Simulation summary

Within PBEsol, tetragonal LuZr4TiGe4 (P4/m) is found to have a C33 of 191.1 GPa, a C44 of 98.14 GPa, a νH of 0.242, a vL (polycrystal) of 5.440 km/s, an aggregate shear-wave velocity VS of 3.173 km/s and a ΘD (elastic) of 394.1 K.
Within r²SCAN, rhombohedral TlIn4I5 (R-3m) is found to have a C33 of 18.76 GPa, a C44 of 12.19 GPa, a νH of 0.330, a vL (polycrystal) of 2.162 km/s, an aggregate shear-wave velocity VS of 1.088 km/s and a ΘD (elastic) of 103.9 K.
Within PBEsol, tetragonal Ba2Cu2ZnO2S2 (I4/mmm) is found to have a C33 of 102.4 GPa, a C44 of 48.66 GPa, a νH of 0.272, a vL (polycrystal) of 4.834 km/s, an aggregate shear-wave velocity VS of 2.705 km/s and a ΘD (elastic) of 350.4 K.
Cu2AgSb (P4/mmm) was studied in r²SCAN, where its C33 equals 138.5 GPa, its C44 equals 25.45 GPa, its νH equals 0.387, its vL (polycrystal) equals 3.932 km/s, its aggregate shear-wave velocity VS equals 1.687 km/s and its ΘD (elastic) equals 224.7 K.